Calculated properties

According to PBEsol, a film with its surfaces parallel to the (100) planes of RuCoNiAl (≈7 Å thick, Al → Pt substitution at the outermost Al sites) has a net magnetic moment μ of 0.7 μ_B/atom.

At the PBEsol level, Se substituting for Te (next to 1 Ag and 2 In) in AgIn5Te8 [P-42m] (1 in 16) shows an energy of substitution of -0.3 eV.

According to HSE06, the (110) surface of Ti2NiAu [P4mm] (4.5 Å film) has a vacuum work function of 4.1 eV.

According to PBEsol, Pt9Ag2Au4 [P-1] has a mass density of 19.53 g/cm^3, an average nearest-neighbor distance ⟨dNN⟩ of 2.783 angstrom, a lattice parameter along the a axis of 4.827 angstrom, a unit cell dimension b of 4.827 angstrom, a c of 11.74 angstrom and an avg. distance from Au to its 12 NNs of 2.812 angstrom.